DFT results

Task: estimate the DFT-r2SCAN result for Cs2AgAuTe2 (space group P-6m2, hexagonal).
Answer: lowest optical phonon frequency at Γ (imaginary shown as negative) 31.17 1/cm

Q: What does DFT-PBEsol give for NbRh (space group P4/mmm, tetragonal)?
A: The lowest optical phonon frequency at Γ (imaginary shown as negative) is 157.5 1/cm.